## HgGa4P4Se (R3m), n-type carriers
HSE06 + SOC results
maximum PF/τ at 300 K: 16 ×10¹⁰ W/(m K² s)
maximum PF/τ at 600 K: 53 ×10¹⁰ W/(m K² s)
maximum PF/τ at 900 K: 96 ×10¹⁰ W/(m K² s)

## BaSr2O3 (P-3m1), hole carriers
HSE06 + SOC results
maximum PF/τ at 300 K: 44 ×10¹⁰ W/(m K² s)
maximum PF/τ at 600 K: 71 ×10¹⁰ W/(m K² s)
maximum PF/τ at 900 K: 73 ×10¹⁰ W/(m K² s)

## CaIn2 (P6_3/mmc), n-type carriers
r²SCAN + SOC results
remark: The undoped crystal's own electrons and holes change the coefficient by 10 μV/K or more up to 10²¹ per cm³ at 300 K, up to 10²¹ at 600 K and up to 10²¹ at 900 K, and the second set's often at heavier doping and lower temperature too. Those values hang on the overlap, and on giving electrons and holes the same relaxation time. r2SCAN can close a real gap. HSE06 gives these bands no gap
maximum PF/τ at 300 K: 6.5 ×10¹⁰ W/(m K² s)
maximum PF/τ at 600 K: 21 ×10¹⁰ W/(m K² s)
maximum PF/τ at 900 K: 40 ×10¹⁰ W/(m K² s)

## AgGaP2S6 (C2), holes
r²SCAN + SOC results
maximum PF/τ at 300 K: 14 ×10¹⁰ W/(m K² s)
maximum PF/τ at 600 K: 25 ×10¹⁰ W/(m K² s)
maximum PF/τ at 900 K: 30 ×10¹⁰ W/(m K² s)

## TlSbF6 (thallium hexafluoroantimonate) (R-3m), hole carriers
r²SCAN + SOC results
maximum PF/τ at 300 K: 24 ×10¹⁰ W/(m K² s)
maximum PF/τ at 600 K: 33 ×10¹⁰ W/(m K² s)
maximum PF/τ at 900 K: 36 ×10¹⁰ W/(m K² s)

## SmRh3C (Pm-3m), n-type carriers
r²SCAN + SOC results
remark: The undoped crystal's own electrons and holes change the coefficient by 10 μV/K or more up to 10²¹ per cm³ at 300 K, up to 10²¹ at 600 K and up to 10²¹ at 900 K, and the second set's often at heavier doping and lower temperature too. Those values hang on the overlap, and on giving electrons and holes the same relaxation time. r2SCAN can close a real gap. In the DFT code and without spin-orbit coupling, HSE06 gives these bands no gap
maximum PF/τ at 300 K: 0.90 ×10¹⁰ W/(m K² s)
maximum PF/τ at 600 K: 3.5 ×10¹⁰ W/(m K² s)
maximum PF/τ at 900 K: 6.6 ×10¹⁰ W/(m K² s)

## columbite-type MgV2O6 (Pbcn), electrons
r²SCAN + SOC results
remark: The electrons are so heavy that they may hop rather than move in bands, which the calculation assumes
maximum PF/τ at 300 K: 9.4 ×10¹⁰ W/(m K² s)
maximum PF/τ at 600 K: 13 ×10¹⁰ W/(m K² s)
maximum PF/τ at 900 K: 11 ×10¹⁰ W/(m K² s)

## InGa3N4 (Cm), hole carriers
HSE06 + SOC results
maximum PF/τ at 300 K: 11 ×10¹⁰ W/(m K² s)
maximum PF/τ at 600 K: 34 ×10¹⁰ W/(m K² s)
maximum PF/τ at 900 K: 58 ×10¹⁰ W/(m K² s)

## wollastonite (CaSiO3) (P-1), electrons
HSE06 + SOC results
maximum PF/τ at 300 K: 2.9 ×10¹⁰ W/(m K² s)
maximum PF/τ at 600 K: 8.1 ×10¹⁰ W/(m K² s)
maximum PF/τ at 900 K: 15 ×10¹⁰ W/(m K² s)

## triclinic dicalcium phosphate (P1), hole carriers
HSE06 + SOC results
remark: The holes are so heavy that they may hop rather than move in bands, which the calculation assumes
maximum PF/τ at 300 K: 3.7 ×10¹⁰ W/(m K² s)
maximum PF/τ at 600 K: 3.1 ×10¹⁰ W/(m K² s)
maximum PF/τ at 900 K: 3.4 ×10¹⁰ W/(m K² s)

## Al2SnS4 (Cccm), hole carriers
r²SCAN + SOC results
peak τ-scaled power factor σS²/τ at 300 K under the constraint abs(S) ≥ 100 μV K⁻¹: 7.3 ×10¹⁰ W/(m K² s)

## CsCuF4 (I4/mcm), hole carriers
r²SCAN + SOC results
remark: The holes are so heavy that they may hop rather than move in bands, which the calculation assumes
maximum PF/τ at 300 K: 3.4 ×10¹⁰ W/(m K² s)
maximum PF/τ at 600 K: 3.0 ×10¹⁰ W/(m K² s)
maximum PF/τ at 900 K: 2.5 ×10¹⁰ W/(m K² s)

## BiBO3 (bismuth orthoborate) (P2_1/c), n-type carriers
r²SCAN + SOC results
maximum PF/τ at 300 K: 16 ×10¹⁰ W/(m K² s)
maximum PF/τ at 600 K: 25 ×10¹⁰ W/(m K² s)
maximum PF/τ at 900 K: 28 ×10¹⁰ W/(m K² s)

## RbSmO2 (R-3m), hole carriers
r²SCAN + SOC results
maximum PF/τ at 300 K: 45 ×10¹⁰ W/(m K² s)
maximum PF/τ at 600 K: 53 ×10¹⁰ W/(m K² s)
maximum PF/τ at 900 K: 53 ×10¹⁰ W/(m K² s)

## defect chalcopyrite mercury thiogallate (I-4), n-type carriers
HSE06 + SOC results
peak τ-scaled power factor σS²/τ at 900 K under the constraint abs(S) ≥ 100 μV K⁻¹: 9.5 ×10¹⁰ W/(m K² s)

## PbSe (lead selenide) (P6_3mc), hole carriers
r²SCAN + SOC results
remark: The undoped crystal's own electrons and holes change the coefficient by 10 μV/K or more up to 10¹⁸ per cm³ at 300 K, up to 10¹⁹ at 600 K and up to 10²⁰ at 900 K, and the second set's often at heavier doping and lower temperature too. Those values, of which some even have their sign reversed, hang on the gap, and on giving electrons and holes the same relaxation time. r2SCAN usually makes a gap too narrow. HSE06 gives these bands a gap of 0.11 eV
maximum PF/τ at 300 K: 5.3 ×10¹⁰ W/(m K² s)
maximum PF/τ at 600 K: 19 ×10¹⁰ W/(m K² s)
maximum PF/τ at 900 K: 37 ×10¹⁰ W/(m K² s)